First-principles data

When monoclinic PdTeI$_{2}$ in P2$_{1}$/m is calculated with rev-vdW-DF2 (remark: doubtful: this method may have relaxed the cell to another structure than the given one), the mean atomic volume is 30.7 Å³ per atom. When trigonal Ca$_{2}$PbCl$_{6}$ in P-31m (biaxial ε$_{∥}$ = +1.5%, (0001) plane) is calculated with HSE06+D3, the (0001) out-of-plane strain is -1.550 %. We ran PET-OMat-S (machine-learned potential) on Na2In2S3Te in C2 and found that its bulk modulus B is 26 GPa. We ran DFT-r2SCAN on tetragonal NiCuAl$_{2}$ in P4/mmm (biaxial ε$_{∥}$ = -1%, (001) plane) and found that its (001) out-of-plane strain is 1.362 %. We ran WC on trigonal InAl$_{3}$PAs$_{3}$ in P3m1 and found that its calculated electronic band gap is 1.04 eV. When trigonal NbMo$_{2}$S$_{3}$Se$_{3}$ in P3m1 is calculated with MN12-SX, the calculated electronic band gap is 0.00 eV. We ran vdW-DF-cx on monoclinic C$_{6}$H$_{6}$S$_{6}$ in P2$_{1}$/c (at p = 4.5 GPa) (remark: doubtful) and found that its hole eff. mass (directional harmonic avg.) is 3.511 mₑ. When monoclinic HfSnSe$_{2}$Te$_{2}$ in Cm is calculated with r2SCAN+D3(BJ), the D(E) averaged from about 0.2 eV below to about 0.2 eV above E$_{F}$ is 0.195 states/eV per atom, the G$_{VRH}$ is 14.93 GPa, the E$_{VRH}$ is 37.69 GPa and the ν (Hill average) is 0.262. We ran DFT-PBEsol on tetragonal Ni$_{3}$Bi in I4/mmm and found that its elastic stiffness coefficient c$_{13}$ is 140.9 GPa, its elastic stiffness coefficient c$_{33}$ is 193.5 GPa, its elastic stiffness coefficient c$_{44}$ is 40.33 GPa, its ν (Hill average) is 0.388, its longitudinal wave speed c$_{L}$ in a polycrystal is 4.229 km s⁻¹ and its v$_{t}$ (polycrystal) is 1.812 km s⁻¹. We ran DFT (LDA) on A15 Ti$_{3}$Ir (remark: doubtful: the cell is unstable against strain in DFT) and found that its bulk modulus B is 198 GPa. We ran LAK on ScAl5B2N8 in P3m1 and found that its CBM effective mass is 0.93 mₑ. When trigonal NbWSi$_{3}$C$_{5}$ in P3m1 is calculated with SevenNet-l3i5 (machine-learned potential), the bulk modulus B is 183 GPa. When tetragonal Pd$_{5}$Cu$_{4}$ in I4/mmm (biaxial ε$_{∥}$ = +2%, (100) plane) is calculated with DFT-PBEsol, the D(E) averaged from about 0.2 eV below to about 0.2 eV above E$_{F}$ is 0.807 states/eV per atom, the energy relative to the unstrained structure is 9.042 meV/atom and the half-trace of the in-plane stress tensor (compression negative) is 5.416 GPa. When orthorhombic Fe$_{5}$Co$_{2}$Ni in Cmm2 (uniaxial strain ∥ [100]: -1%) is calculated with EAM (force field), the mean atomic volume is 11.5 Å³ per atom. We ran DFT-PBEsol on monoclinic MnNiV$_{2}$O$_{7}$ in C2 (remark: not the ground state) and found that its net magnetic moment μ is 0.63 μB/atom. When Ni5Si in Cmmm (spins ferromagnetic) is calculated with LDA (VWN), the D(E) averaged from about 0.4 eV below to about 0.4 eV above E$_{F}$ is 1.219 states/eV per atom and the highest spin magnetic moment among all atomic sites is 0.000 Bohr magnetons. When tetragonal Cu$_{6}$TaVTe$_{8}$ in P-4m2 (biaxial ε$_{∥}$ = +3%, (110) plane) is calculated with PBEsol0, the calculated electronic band gap is 2.07 eV. When orthorhombic Au$_{2}$In$_{3}$Sb$_{2}$ in Fmm2 (at p = 6 GPa) is calculated with PET-OMat-S (machine-learned potential), the mean atomic volume is 22.2 Å³ per atom. When Li3MgRh4Zn4 in Cm is calculated with DFT-HSE06, the mean atomic volume is 13.6 Å³ per atom. When monoclinic LiSeAsS in Cm (biaxial ε$_{∥}$ = +0.5%, (100) plane) is calculated with HSE06+BSE, the median ħω of optical transitions is 1.642 eV. We ran DFT-r2SCAN on hexagonal CrCoGe in P-62m (remark: doubtful: it relaxed to a cell whose proportions differ from the given one's by over 8%) and found that its elastic stiffness coefficient c$_{13}$ is 137.1 GPa, its elastic stiffness coefficient c$_{33}$ is 154.6 GPa, its elastic stiffness coefficient c$_{44}$ is 115.7 GPa, its highest spin magnetic moment among all atomic sites is 3.008 Bohr magnetons, its ν (Hill average) is 0.308 and its longitudinal wave speed c$_{L}$ in a polycrystal is 5.611 km s⁻¹. When triclinic Cd$_{4}$ZnHgTe$_{6}$ in P1 is calculated with DFT-r2SCAN, the mean atomic volume is 34.1 Å³ per atom. We ran DFT (LDA) on MnCu2B4 in Immm and found that its D(E) averaged from about 0.2 eV below to about 0.2 eV above E$_{F}$ is 0.456 states/eV per atom, its spin polarization ratio near the Fermi energy is -15.44 %, its highest spin magnetic moment among all atomic sites is 1.465 Bohr magnetons, its MCA energy (positive for easy-axis anisotropy) is 0.017 meV/atom, its magnetocrystalline anisotropy constant K (K > 0 for an easy axis) is 0.344 MJ/m³ and its local orbital moment on the most magnetic species is -0.019 Bohr magnetons. We ran DFT-PBEsol on tetragonal Mg$_{3}$LaHf$_{2}$ in P4/mmm (remark: doubtful) and found that its D(E) averaged from about 0.2 eV below to about 0.2 eV above E$_{F}$ is 1.047 states/eV per atom. When orthorhombic TiRu$_{2}$Al$_{5}$ in Pmmm is calculated with DFT-HSE06, the lowest optical phonon frequency at Γ (imaginary shown as negative) is -90.27 cm^-1. We ran BEEF-vdW on orthorhombic GdCoPbSi$_{2}$ in Aem2 (at p = 2.5 GPa) and found that its net magnetic moment μ is 1.37 μB/atom. When hexagonal NpI$_{3}$ in P6$_{3}$/m is calculated with DFT-r2SCAN (remark: not the ground state; doubtful), the elastic stiffness coefficient c$_{33}$ is 44.95 GPa, the elastic stiffness coefficient c$_{44}$ is 23.46 GPa, the ν (Hill average) is 0.281, the longitudinal wave speed c$_{L}$ in a polycrystal is 2.247 km s⁻¹, the v$_{t}$ (polycrystal) is 1.239 km s⁻¹ and the Debye characteristic temperature from elastic data is 121.0 K. When hexagonal Sc$_{2}$AsTe in P6$_{3}$/mmc is calculated with MACE-MPA-0 (machine-learned potential), the E$_{f}$ is -1.35 eV atom⁻¹. When trigonal Fr$_{2}$KI$_{3}$ in P-3m1 (P-3m1-type order, 17% pairs of dissimilar atoms) is calculated with DFT-r2SCAN, the E$_{f}$ is -1.82 eV atom⁻¹. When tetragonal BaNdMn$_{2}$O$_{5}$ in P4/mmm is calculated with PBEsol+DMFT, the largest paramagnetic-state d-shell local moment at long times is 4.190 Bohr magnetons and the maximum short-time (τ = 0) d-shell moment is 4.286 Bohr magnetons. When tetragonal ordered LuSe$_{0.8}$S$_{0.2}$ in I4/mmm is calculated with DFT-HSE06 (remark: doubtful: it includes the strain energy of another functional's geometry), the E$_{f}$ is -1.78 eV atom⁻¹. We ran r2SCAN+rVV10 on hexagonal Rb$_{2}$MnF$_{6}$ (FM state) and found that its net magnetic moment μ is 0.33 μB/atom.